Computed values

Pt5Ag in #123 by OFR2 -> volume per atom 15.4 Å³/atom
MnPd2In in Fm-3m by SOGGA (remark: without LO-TO splitting) -> ω_max(Γ) 196 cm⁻¹
TaZr2CN2 in #44 by PET-OMAD-S (machine-learned potential) -> bulk elastic modulus 258 GPa
ScCuAg2 in #99 by PBEsol (remark: without LO-TO splitting) -> ω_max(Γ) 223 cm⁻¹
CaYbCo4Ge4 in #65 by rev-vdW-DF2 -> volume per atom 15.9 Å³/atom
Cu2CdI4 in #111 by PBEsol (remark: doubtful) -> static dielectric constant ε0 7.7
CaScCu2Ge2 in #164 by LDA -> volume per atom 17.2 Å³/atom
GaNbO4 in I41md by PET-MAD-S 1.6 (machine-learned potential) -> G_VRH 97.11 GPa, polycrystalline Young's modulus (Hill) 253.1 GPa, C11 404.9 GPa, C12 53.44 GPa, C13 157.8 GPa, C33 395.3 GPa